Computed values

beta-Ga2O3 (#12), F–Ti defect pair (F_O–Ti_Ga), charge +1, spin 1/2, on the O site with 3 Ga at a mean 1.91 Å and the Ga site with 6 O at a mean 2.00 Å, about C1 symmetry, nucleus: Ga with 6 O at 1.93 to 2.09 Å, 3.03 Å from the atom with the most spin | DD-PBE0 on HSE06 geometries | quadrupole coupling eQVzz/h of ⁶⁹Ga 8.40 MHz | net spin on the atom (in its Voronoi cell) 0.007 electrons
GaN, Sc–vacancy defect pair (Sc_Ga–V_Ga), charge -1, spin 1, about Cs symmetry, nucleus: Ga with 4 N at 1.92 to 1.94 Å, 1.93 Å from the atom with the most spin, mean of 2 alike | PBEsol on HSE06 geometries | quadrupole coupling eQVzz/h of ⁶⁹Ga 7.49 MHz | net spin on the atom (in its Voronoi cell) 0.001 electrons